First-principles data

bare Ag(111), C atom (in C2H5Zn; bonded to 3 H and C) of the adsorbed product of the step ZnEt2 → ZnEt* + Et*, coverage 0.87 per nm² | r2SCAN ΔSCF on r2SCAN+rVV10 geometries (remark: its lab check passed, but had no case like this; the product may have lower forms; a charge-transfer final state, so the main line may lie higher) | C 1s binding energy (referenced to the Fermi level, calibrated to one measured line): 284.47 eV
reaction Rh(hfac)(CO)2* → Rh(CF3C(O)CC(CF3)O)(CO)2* + H* on Rh(111) precovered with 7.6 O per nm², 1.57 nm² cell, hfac: hexafluoroacetylacetonate | RPBE//rev-vdW-DF2 (remark: the layer has a lower arrangement that the search missed; the barrier may be too high, as the path starts above the reactants' lowest state; the surface itself rearranges; the layer rearranges into a higher form than its reference, and a lower one may exist; the search may have missed a lower arrangement of the layer) | E_a,app (from the gas-phase reactant): 3.74 eV | TS energy shift, covered minus clean surface, gas-referenced: 2.86 eV
zinc-blende GaP (space group F-43m), Ga on P's site, charge 0, spin 1, about C3v symmetry, nucleus: Ga with 4 Ga at 2.35 to 2.50 Å, part of the defect and with the most spin | DD-PBE0 on HSE06 geometries (remark: the ground state is unsure) | net spin within the atom's Voronoi cell: 0.511 electrons
slab model of the tetragonal HfO2 (101) surface (P42/nmc, free-standing, 5 cation layers), indexed on a 3.6 × 3.6 × 5.2 Å cell, with 1 H2O taken up on each face per 45 Å² cell | r2SCAN+rVV10 (remark: not checked against measurements; the bare film is only metastable; sensitive to the arrangement of H) | change in ionization potential relative to the bare film (from the bulk VBM, averaged over both surfaces): -0.45 eV
amorphous SiO2 with 4.1 OH per nm², band of the C-C stretch of CH bonded to two C and Hf (the lower in wavenumber of 2 such; one mode per cell) at the reacting site before the step O-H* + O-Hf(C5H5)(NMe2)2* → (O)2Hf(C5H5)(NMe2)* + HNMe2 (earlier: HfCp(NMe2)3 binds at O-H and loses NMe2 as HNMe2), 1.5 nm² cell | r2SCAN+rVV10 (remark: one small patch, and a learned potential made the glass) | average length of the bonds undergoing the stretching vibration: 1.416 angstrom | longitudinal Cartesian force constant between the bonded atoms: 29.0 eV/Å²
molybdenum (space group Im-3m), Cu randomly substituted for Mo, 3.0 per 100 lattice sites | DFT (PBEsol) | minimum interatomic distance r_min for Cu-Cu pairs: 2.59 angstrom | minimum interatomic distance r_min for Cu-Mo pairs: 2.67 angstrom | minimum interatomic distance r_min for Mo-Mo pairs: 2.63 angstrom
anatase TiO2 (I41/amd) with Si on 3.12% of the Ti sites (9.1×10²⁰ cm⁻³), periodic array of neutral dopants, at the undoped r2SCAN lattice, no spin-orbit coupling | r2SCAN meta-GGA (remark: not checked against measurements) | scattering potential of the dopant for conduction electrons (product of cell volume and r.m.s. matrix element, wave vector change 0.66 Å⁻¹, 0.12 eV from the band edge): 38 eV Å³
single rhodium solute atom on a substitutional site 4.6 Å below the (100) surface of tungsten | rev-vdW-DF2 (remark: this method missed its lab check on pure metals) | energy to replace one tungsten atom with rhodium using the elemental solids as reservoirs: 0.68 eV
one S atom on free-standing monolayer 1H-MoS2 with two S vacancies, one in each face and as close as they can be, where it lands | r2SCAN+rVV10 | harmonic frequency of the adsorbate's highest mode (frozen substrate): 372 cm-1 | guest harmonic frequency ω (mode 2 in descending order, sheet held rigid): 335 cm-1 | ω_harm of the guest (3rd highest mode, frozen sheet): 331 cm-1
aluminum nitride, Be_Al–Sc_Al complex, charge 0, spin 1/2, about C1 symmetry, nucleus: Al with 4 N at 1.87 to 1.90 Å, 1.88 Å from the atom with the most spin, the lower in isotropic coupling's size of 2 such | DD-PBE0 on HSE06 geometries (remark: the isotropic part lacks core polarization) | a_iso(²⁷Al): -27.4 MHz | axial part b of the aluminum-27 hyperfine interaction (A∥ = A_iso + 2b): 1.08 MHz
MoP (space group P-6m2), WC-type structure, in shear on (10-10) along [-12-10], other stresses relaxed | RPBE | τ_true at shear strain γ = 21%: 14.5 GPa | τ_true at shear strain γ = 22.8%: 14.1 GPa | τ_true at shear strain γ = 24.5%: 13.5 GPa
K/Ta co-substituted Sr4Ti3O10 (Ruddlesden-Popper phase, 2 K replacing Sr and 2 Ta replacing Ti in 2 f.u.), lowest arrangement found, stress-free, space group C2 | DFT (PBEsol) (remark: not checked against measurements; the Ruddlesden-Popper cell can't hold tilts that may lower it) | lowest optical phonon frequency at q = 0 (34-atom cell, no non-analytic correction): 38 cm-1 | highest Γ-point optical phonon frequency (34-atom cell, without LO-TO splitting): 858 cm-1
interstitial oxygen near the interface between amorphous HfO2 and the underlying amorphous InGa3Zn2O8, 2.5 Å into the amorphous HfO2 from interface 1, bonded to 2 Hf + 1 O at charge +2, bonded to 3 Hf + 1 Zn at charge -2 | HISS (remark: one site in one model; the defect moves or rebonds away from this site; its depth differs with its charge; the same calculation in HSE06 missed its lab check) | effective U for charge state +1: -0.51 eV
single Mn adatom at an A step (with a square microfacet) of Zn(0001) | transition-state theory on PBEsol with r2SCAN+rVV10's prefactor (remark: the same calculation in r2SCAN+rVV10 missed its lab check on barriers; the adatom is metastable, as it's lower once it enters or rearranges the surface; only a scale, as the barrier is under 3 kT) | edge-diffusion jump rate per path along the base of the step at 250 °C: 2.7e+11 s⁻¹ | edge-diffusion jump rate per path along the base of the step at 400 °C: 4.6e+11 s⁻¹
the reaction SiH3N(C(CH3)(NCH(CH3)2))(CH(CH3)2)* → SiH2N(C(CH3)(NCH(CH3)2))(CH(CH3)2)* + H* on Co(0001) | harmonic transition-state theory on r2SCAN+rVV10//rev-vdW-DF2 (remark: the same calculation in rev-vdW-DF2 missed its lab check on barriers; a lower, chelated state may have been missed; the path may rise further; it probably has a faster way to split; only an estimate, as no saddle converged; further bonds break past the saddle) | log10 of the rate constant of the forward reaction in s⁻¹ at 200 °C: 10.8 | log10 of the rate constant of the forward reaction in s⁻¹ at 300 °C: 10.9 | log10 of the rate constant of the forward reaction in s⁻¹ at 400 °C: 11.0
pristine InP(110), Cl atom (bonded to Mo; Cl-Mo 2.28 Å) of intact adsorbed MoO2Cl2, coverage 0.68 per nm² | PBEsol ΔSCF on r2SCAN+rVV10 geometries (remark: not checked against measurements; less sure, as electrons probably drifted into a level that the hole pulls down) | Cl 2p3/2 XPS chemical shift referenced to the Cl atom bonded to Mo in the free MoO2Cl2 molecule: -2.97 eV